PBEsol on r2SCAN+rVV10 geometries run on 180° domain wall on the (010) plane of Pca2_1 Hf0.929Si0.071O2, with the tetragonal pattern reversed and the polar layers in register, which is locally Pbca, one random arrangement of 168 sites (remark: not checked against measurements) finished: domain wall energy density = 7 mJ/m²